Simulation summary

crystal, system, functional, remark, reaction energy with each species adsorbed separately [eV]
acetylacetonate release RhO(acac)* → RhO* + acac* on rhodium (100), acac: acetylacetonate, RPBE//rev-vdW-DF2, this method puts whole depositions too far uphill, 0.21
scission of Al(CH₃)₂Br* into Al(CH₃)Br* and CH₃* on Al-terminated ZrAl₃ (110) in the D0₂₃ (ZrAl3-type) structure, -, r2SCAN+rVV10//rev-vdW-DF2, this method puts whole depositions too far uphill, 0.03